First-principles data

Within PBEsol, Ti diffusion along the coincidence interface of Ir(111) with N-terminated TiN(111) (matched at 16:13 surface cells, rotated by 13.9°, TiN strained by 0.8% and 0.8%) (remark: the same calculation in r2SCAN missed its lab check; an idealized interface) is found to have a substitutional Ti energy relative to the most stable Ti site there of 1.05 eV and an energy of the Ti interstitial/interstitialcy relative to the lowest-energy Ti configuration there of 0.00 eV. Within PBEsol, Ti diffusion along the fcc-Ir (001) Σ5 twist grain boundary (remark: the same calculation in r2SCAN missed its lab check) is found to have a substitutional Ti energy relative to the most stable Ti site there of 0.00 eV, an energy of the Ti–vacancy complex on Ir sites above the most stable Ti configuration there of 1.46 eV and an energy of the Ti interstitial/interstitialcy relative to the lowest-energy Ti configuration there of 2.64 eV.